At the MACE-MPA-0 (machine-learned potential) level, Cu6PbO5 (I4mm) shows a lowest zone-centre optic mode frequency (negative when imaginary) of -109.4 cm^-1.
At the GGA-PBE level, La2AsF2Cl (P4mm) shows a lowest zone-centre optic mode frequency (negative when imaginary) of 60.50 cm^-1.
At the GFN1-xTB (tight binding) level, WSSe (R3m) (+1.5% biaxial strain in the (0001) plane, other dimensions held) shows a lowest zone-centre optic mode frequency (negative when imaginary) of 210.5 cm^-1.
At the GGA-PBE level, tetragonal hafnium(IV) oxide shows a lowest zone-centre optic mode frequency (negative when imaginary) of 55.93 cm^-1.
According to EAM (force field), Fe5Cu3 (I4/mmm) has a lowest zone-centre optic mode frequency (negative when imaginary) of 77.93 cm^-1.
According to PET-OMAD-S (machine-learned potential), Si5Ge7P16 (P1) has a lowest zone-centre optic mode frequency (negative when imaginary) of 51.15 cm^-1.
At the GGA-PBEsol level, InGe2NbO6 (P4/mmm) shows a lowest zone-centre optic mode frequency (negative when imaginary) of -298.1 cm^-1.
According to GGA-PBEsol, Ba2TiSnO6 (Amm2) (+2.4% uniaxial strain along [100], other dimensions held) has a lowest zone-centre optic mode frequency (negative when imaginary) of 89.71 cm^-1, a ⟨ε_∞⟩ of 5.165 and a long-wavelength index of refraction (isotropic average) of 2.273.
At the PET-MAD-S 1.6 (machine-learned potential) level, copper(II) sulphide (P4_2/mmc) (at 20 GPa) shows a lowest zone-centre optic mode frequency (negative when imaginary) of 113.1 cm^-1.
According to PET-MAD-S 1.6 (machine-learned potential), Li2Ba2PAs (Pmm2) has a lowest zone-centre optic mode frequency (negative when imaginary) of 62.07 cm^-1.
According to GGA-PBEsol, RuNiAl2 (P4/mmm) (+2% biaxial strain in the (001) plane) has a lowest zone-centre optic mode frequency (negative when imaginary) of 155.6 cm^-1.
According to PET-OMat-S+D3(BJ) (machine-learned potential), NaMg4LaAs4 (P2/m) has a lowest zone-centre optic mode frequency (negative when imaginary) of 81.19 cm^-1.